{"formula": "clean AlN(10-10)", "case": "reaction GaCl3(g) → GaCl2* + Cl* (dissociative adsorption; GaCl2 goes to the N atom and Cl to the Al atom) at two bonded surface atoms (bare Al and bare N), 1.23 nm² cell", "xc": "RPBE//r2SCAN+rVV10", "remark": "r2SCAN+rVV10 missed its lab check on barriers; a higher saddle may lie on the way; the saddle covers only a later part of the step; the saddle may be that of another motion", "activation barrier from the adsorbed state [eV]": -0.02, "E_TS relative to separated reactants [eV]": -2.47, "activation energy for the back reaction [eV]": 0.17}
{"formula": "clean (111) surface of bixbyite In2O3", "case": "etch step HBr(g) → Br (on 3 In) + H (on 1 O) (HBr splitting its H-Br bond, starting over In and O), surface unit cell of 1.78 nm²", "xc": "rev-vdW-DF2//r2SCAN+rVV10", "remark": "not checked against measurements", "energy of the product relative to the separated reactants [eV]": -2.66}
{"formula": "the reaction CH3CHCHC* → CH2CHCHC* + H* on W(110)", "xc": "r2SCAN+rVV10//rev-vdW-DF2", "remark": "the same calculation in rev-vdW-DF2 missed its lab check", "intrinsic activation energy of the surface step, from the adsorbed reactant [eV]": 0.48}
{"formula": "vacant O site in amorphous In–Ga–Zn oxide (In:Ga:Zn = 2:1:1)", "case": "E_F at the CBM, referenced to ½O2", "xc": "DFT-HSE06", "remark": "a learned potential made the glass; not checked against measurements; some of its traps are shallow in r2SCAN, and may ionise in a larger cell", "std. dev. of formation energy over sites, q = 0 [eV]": 0.40}
{"formula": "tetragonal YC2", "sg": "I4/mmm", "xc": "DFT-PBEsol", "remark": "not checked against measurements", "dimensionless electron–phonon coupling λ_el-ph": 0.534, "electron–phonon transport coupling parameter λ_tr for current along a": 0.662, "c-axis transport electron–phonon coupling constant": 0.571, "ω_log [meV]": 25.5}
{"formula": "reaction Al(CH3CH(CH2)CH3)3(g) + RhH(PF3)4(g) → RhAl(s) + 3 CH3C(CH2)CH3(g) + 4 PF3(g) + 2 H2(g)", "xc": "CCSD(T) with measured sublimation enthalpies and rev-vdW-DF2's formation energy of the solid", "enthalpy of reaction at 298 K [eV]": 1.65}
{"formula": "reaction Si(OH)3-SiH3 + OH⁻ (Si-Si cleavage, aqueous, Si cluster model)", "case": "plus 6 explicit H2O, etchant conc. 1 M, proceeding associatively", "xc": "ωB97M-V/SMD//B3LYP-D4", "remark": "this method missed its lab check", "ΔE_elec of the reactant complex vs. separated reactants [kJ/mol]": -89.1, "E_elec rel. to isolated reactants (TS1, Si-O formation/H transfer) [kJ/mol]": -41.2, "relative electronic energy of the first intermediate (adduct, separated reactants = 0) [kJ/mol]": -67.5, "E_el(TS2, Si–Si breaking) − E_el(separated reactants) [kJ/mol]": -57.6, "E_el(INT2, bond cleaved, new group on the center) − E_el(separated reactants) [kJ/mol]": -93.7, "electronic energy ΔE of the third TS (transfer of H) measured from the isolated reactants [kJ/mol]": -73.3}
{"formula": "gaseous GaMe2(NH3)", "case": "name: amminedimethylgallium", "xc": "ωB97X-D3(BJ)", "ZPE [eV]": 2.961}
{"formula": "fluorinated wurtzite ZnO(10-10), with 11.9 F per nm²", "case": "Mo atom (in ClMoO2; bonded to 2 O and Cl, and to O and F of the surface) of reacted MoO2Cl2 (split into ClMoO2 (on F, O and Zn) and Cl (on Zn)), areal coverage of 0.75 per square nanometer", "xc": "r2SCAN on r2SCAN+rVV10 geometries", "remark": "the surface is metastable, as it has a lower form; other products may be lower; less sure, as electrons probably drifted into a level that the hole pulls down", "net Bader charge of the core-ionized molybdenum atom, core-hole charge included [e]": 2.29, "Bader electrons gained by the adsorbate upon core-hole creation (overestimates the charge transfer)": 0.56}
{"formula": "gas-phase dissociation Htriaz → (CH3)2CHNN + NHiPr", "case": "parent molecule: 1,3-diisopropyltriazene", "xc": "r2SCAN-D4//ωB97X-D3(BJ)", "remark": "not checked against measurements", "D_0 [eV]": 1.82}
{"formula": "CH3O on the (111) surface of nickel", "xc": "optB88-vdW//rev-vdW-DF2", "remark": "the same calculation in rev-vdW-DF2 missed its lab check", "formation energy (gas-phase references: CH4, H2O, H2) [eV]": 0.45}
{"formula": "aqueous ligand substitution [MoOF2(OH)(H2O)2] + HF → [MoOF3(H2O)2] + H2O", "xc": "ωB97M-V/SMD//B3LYP-D4 with no outer waters", "remark": "not checked against measurements, and ωB97M-V/SMD's mean absolute error on binding constants is 8.1 log units; a structure keeps a stray imaginary mode", "log K_eq at 25 °C": 7.1, "standard Gibbs free energy change for the reaction at 25 °C [kJ/mol]": -40.3}